{"formula": "Sc2GaAlO6", "sg": "R3", "xc": "r2SCAN+rVV10", "mean electron mass [m_e]": 0.65}
{"formula": "MnTiI₆", "sg": "R3, rhombohedral", "xc": "GGA-PBE", "remark": "doubtful", "mean electron mass [m_e]": 0.81}
{"formula": "AgAlSSe", "sg": "Cc, monoclinic", "xc": "GGA-PBE", "mean electron mass [m_e]": 0.17}
{"formula": "ScNbN2Br2", "sg": "Pmm2", "xc": "PBE+D3(BJ)", "remark": "doubtful", "mean electron mass [m_e]": 0.29}
{"formula": "SnGeSc₂Te₅", "sg": "Cm, monoclinic", "xc": "revPBE", "mean electron mass [m_e]": 1.16}
{"formula": "WMo2S3Se3", "sg": "Cm", "xc": "optB88-vdW", "remark": "doubtful", "mean electron mass [m_e]": 0.56}
{"formula": "3R-molybdenum disulfide", "case": "2D sheet, 2-layer slab", "xc": "SCAN", "mean electron mass [m_e]": 0.46}
{"formula": "Ag₂Bi₂TeSCl₄", "sg": "Amm2, orthorhombic", "xc": "revPBE+D3(BJ)", "mean electron mass [m_e]": 0.34}
{"formula": "Sn2BiSb3Te8", "sg": "Pm", "case": "sheet, 1 layer", "xc": "rev-vdW-DF2", "mean electron mass [m_e]": 0.10}
{"formula": "Cd₄Mg₂Zn₂Se₃Te₅", "sg": "Pm, monoclinic", "xc": "r²SCAN", "mean electron mass [m_e]": 0.13}
{"formula": "magnesium germanium phosphide", "sg": "I4̄2d, tetragonal", "xc": "GGA-PBE", "remark": "doubtful", "mean electron mass [m_e]": 0.42}
{"formula": "In2HfSiO7", "sg": "Cm", "xc": "LAK", "mean electron mass [m_e]": 0.41}
{"formula": "Sn4SeS7", "sg": "R3m", "xc": "GGA-PBEsol", "mean electron mass [m_e]": 0.39}
{"formula": "InGa₄As₄P", "sg": "I4̄, tetragonal", "xc": "GGA-PBE", "mean electron mass [m_e]": 0.04}
{"formula": "MgZn₃Si₄O₁₂", "sg": "C2, monoclinic", "xc": "GGA-PBE", "mean electron mass [m_e]": 0.43}
{"formula": "Ga₂TeSe", "sg": "Cm, monoclinic", "case": "2D sheet, 1-layer", "xc": "PBE+D3(BJ)", "mean electron mass [m_e]": 0.27}
{"formula": "Cd₅HgS₃Se₃", "sg": "Pm, monoclinic", "xc": "GGA-PBE", "mean electron mass [m_e]": 0.05}
{"formula": "1T-HfS2", "sg": "P-3m1", "case": "sheet, 4 layers", "xc": "GGA-PBE", "mean electron mass [m_e]": 0.43}
{"formula": "MgZnGeO₄", "sg": "Imma, orthorhombic", "xc": "GGA-PBEsol", "mean electron mass [m_e]": 0.26}
{"formula": "Al₆As₅P", "sg": "Cm, monoclinic", "xc": "PBEsol+D3", "remark": "doubtful", "mean electron mass [m_e]": 0.31}
{"formula": "LaYTa2O8", "sg": "C2", "xc": "LDA", "mean electron mass [m_e]": 1.30}
{"formula": "CsK₃Pt₂C₄", "sg": "P3m1, trigonal", "xc": "r²SCAN", "mean electron mass [m_e]": 0.31}
{"formula": "BiSbSe₂Te", "sg": "R3m, rhombohedral", "case": "2D sheet, 2-layer slab", "xc": "PBE+D3(BJ)", "mean electron mass [m_e]": 0.09}
{"formula": "RbSb₂S₄", "sg": "P1̄, triclinic", "xc": "GGA-PBE", "mean electron mass [m_e]": 0.78}
{"formula": "Zn6Al3GaO12", "sg": "Pm", "xc": "GGA-PBE", "mean electron mass [m_e]": 0.24}
{"formula": "thorium triselenide", "sg": "P2₁/m, monoclinic", "xc": "rVV10", "mean electron mass [m_e]": 0.39}
{"formula": "Bi₃SbTe₆", "sg": "Cm, monoclinic", "case": "2D sheet, 1-layer", "xc": "rVV10", "mean electron mass [m_e]": 0.09}
{"formula": "Mg₆CdHgF₁₆", "sg": "C2/m, monoclinic", "xc": "r²SCAN", "mean electron mass [m_e]": 1.02}
{"formula": "Sc₃In₃AlGaN₈", "sg": "Cm, monoclinic", "xc": "GGA-PBE", "mean electron mass [m_e]": 0.38}
{"formula": "CaPbS₂", "sg": "R3̄m, rhombohedral", "xc": "LDA", "mean electron mass [m_e]": 0.25}
{"formula": "WSTe", "sg": "P3̄m1, trigonal", "case": "2D sheet, 5-layer slab", "xc": "PBE+D3(BJ)", "remark": "doubtful: the gap is so narrow that the bands may be inverted", "mean electron mass [m_e]": 0.66}
{"formula": "Mg₂CdZnS₃O", "sg": "Pm, monoclinic", "xc": "r²SCAN", "mean electron mass [m_e]": 0.26}